With r²SCAN, we obtain for Sr2Pb2Sb2O in I4mm (remark: doubtful: the cell and its end members may not have kept one structure) an energy of mixing from Sr4Sb2O and Pb4Sb2O in the I4mm structure of -41.44 meV/atom.